DFT results

| Compound | System | Theory | Remark | Result |
|---|---|---|---|---|
| otherwise H-passivated Si(111) surface | reaction Si2H6(g) → SiH3* + SiH3* (dissociative adsorption) at two neighbouring top atoms (bare Si and bare Si), lateral cell area of 1.15 nm² | transition-state theory on r2SCAN+rVV10 | this method missed its lab check on barriers | log10 of the number of barrier crossings per second per free site from the gas at 1 Torr, 400 °C 0.4; log10 of the number of barrier crossings per second per free site from the gas at 1 Torr, 600 °C 1.0; log10 of the number of barrier crossings per second per free site from the gas at 1 Torr, 800 °C 1.4; log10 of the number of barrier crossings per second per free site from the gas at 1 Torr, 1000 °C 1.7; log10 of the rate coefficient in s⁻¹ for crossing the barrier out of the adsorbed state at 400 °C 8.0; log10 of the rate coefficient in s⁻¹ for crossing the barrier out of the adsorbed state at 600 °C 8.8 |
| amorphous SiO2 with 4.1 OH per nm² | etch step (*O)2Si(OH)2 + H2O(g) → (*O)Si(OH)3 + *OH (H2O breaking the Si-O back bond; once the site has reacted with 1 H2O), at the Si that starts bonded to O at 1.62, O at 1.63, O at 1.63 and O at 1.64 Å, whose 1.63 Å bond breaks, 1.45 nm² cell | transition-state theory on r2SCAN+rVV10 | this method missed its lab check on barriers; a higher saddle may lie on the way; one patch of a glass that a learned potential made; one site of one small amorphous model; the surface is metastable, as it has a lower form | decadic logarithm of the barrier-crossing frequency per vacant site in s⁻¹ from the gas at 1 Torr and 250 °C -7.7; decadic logarithm of the barrier-crossing frequency per vacant site in s⁻¹ from the gas at 1 Torr and 600 °C -3.8; common logarithm of the rate coefficient in s⁻¹ for crossing the barrier from the adsorbed state at 25 °C -16.2; common logarithm of the rate coefficient in s⁻¹ for crossing the barrier from the adsorbed state at 250 °C -3.9; common logarithm of the rate coefficient in s⁻¹ for crossing the barrier from the adsorbed state at 600 °C 2.6 |
| Cl-covered Si(001)-2×1 | reaction GeH4(g) + Cl* → GeH3* + HCl(g) (exchange with a surface group; the two bonds swap partners) at a surface Ge atom next to Ge, 2.36 nm² cell | transition-state theory on HSE06-D3(BJ)//r2SCAN+rVV10 | not checked against measurements | log10 of the number of barrier crossings per second per free site from the gas at 1 Torr, 400 °C -6.9; log10 of the number of barrier crossings per second per free site from the gas at 1 Torr, 600 °C -4.6; log10 of the number of barrier crossings per second per free site from the gas at 1 Torr, 800 °C -3.1; log10 of the number of barrier crossings per second per free site from the gas at 1 Torr, 1000 °C -2.0 |
| Cl-terminated Ge(111) (one Cl per surface Ge atom) | etch step (*Ge)3GeCl + HF(g) → (*Ge)3GeF + HCl(g) (HF replacing Cl), 1.25 nm² slab model | transition-state theory on rev-vdW-DF2//r2SCAN+rVV10 | r2SCAN+rVV10 missed its lab check on barriers | decadic logarithm of the barrier-crossing frequency per vacant site in s⁻¹ from the gas at 1 Torr and 25 °C -11.6; decadic logarithm of the barrier-crossing frequency per vacant site in s⁻¹ from the gas at 1 Torr and 250 °C -5.5; decadic logarithm of the barrier-crossing frequency per vacant site in s⁻¹ from the gas at 1 Torr and 600 °C -2.2; common logarithm of the rate coefficient in s⁻¹ for crossing the barrier from the adsorbed state at 25 °C -4.9 |